Calculated properties

diamond cubic Si (Fd-3m), S on Si's site next to Te on Si's site, charge +2, atom: Te with 3 Si at 2.57 Å and 1 S at 3.22 Å, part of the defect by PBEsol ΔSCF on r2SCAN geometries (remark: such values missed their lab check, which had only other elements; one k-point can split like atoms by about 0.3 eV) => Te 3d BE shift referenced to the tellurium-on-silicon defect with charge +2 -0.74 eV